Computed values

r²SCAN+rVV10 run on bond-switch-generated a-SiO₂ of normal density, reaction Si-O + HCl → Si-Cl + H-O of one molecule with one Si-O bond, initial state with the molecule next to one representative site: d(Si–O) = 1.62 Å, ∠Si–O–Si = 156°, attacked Si neighbors 4 O, leaving O neighbors 2 Si (remark: the glass is a bond-switching model) finished: net Bader charge of the silicon atom under attack = 3.27 e, net Bader charge on the departing O = -1.63 e, Bader charge on the Cl atom of the molecule = -0.33 e, Bader charge on the transferred H atom = 0.32 e
r²SCAN+rVV10 run on Zn₂SiO₄ with an amorphous structure, reaction Si-O + CH3OH → Si-OCH3 + H-O of one molecule with one Si-O bond, typical 1.66 Å Si–O bond, attacked Si bonded to 4 O, leaving O to 2 Si and 1 Zn at angles 120°, 121° to the bond, without the molecule (remark: a learned potential made the glass) finished: net Bader charge of the silicon atom under attack = 3.23 e, net Bader charge on the departing O = -1.62 e